Calculated properties

PBE+D3(BJ) predicts that Al4In2PAs5 in Pm has a computed energy band gap of 1.16 eV.